HSE predicts that substitutional scandium on the barium site in tetragonal barium titanate (remark: the perfect host is probably unstable at 0 K; a further charge may be stable; this method missed its lab check) has a maximum stable charge state of 1 e and a lower end of the stable charge-state range of 0.00 e.

PBE0-D3(BJ)//ωB97X-D3(BJ) gives the gas-phase silylation MoO2(acac)2 + SiHCl3 → MoO2(SiCl3)(acac) + Hacac (Hacac: acetylacetone (enol), acac: acetylacetonate) (remark: not checked against measurements; a far lower saddle may exist) a ΔH‡ (298 K, singlet path, vs. separated reactants) of 177.5 kJ mol⁻¹.

r²SCAN predicts that an O atom (bonded to 1 In, 1 Ga and 2 Zn; 3.01 Å from the defect) at an O vacancy holding one H (charge -1; as H on metal; the missing O was bonded to 1 In and 3 Zn; nearest metals In at 1.6 Å, Zn at 2.0 Å, Zn at 2.0 Å, Zn at 2.2 Å and Zn at 3.1 Å) in a-In–Ga–Zn–O with cation ratio In:Ga:Zn = 2:1:3 (remark: such values missed their lab check; a learned potential made the glass; it may ionize in a larger cell; metals trap two of the electrons, and in HSE06 such forms are almost never as stable as charge +1) has a ¹⁷O quadrupole coupling constant (C_Q) of 2.05 MHz and a η (EFG) of 0.80.

PBEsol ΔSCF on r²SCAN geometries gives a Si atom (bonded to 2 O at 1.62 to 1.63 Å and 2 Pt at 2.29 to 2.33 Å; 2.1 Å into the amorphous SiO2 from the electrode's outer plane) in a stack of Pt(111)/a-SiO<sub>2</sub>/Pt(111) (remark: atoms' shifts narrowly missed their lab check; one small model of the interface; the stack has a lower, rebuilt form; the oxide's binding energies are probably too high) a Fermi-level-referenced Si 2p binding energy (calibrated with one measured line) of 100.97 eV.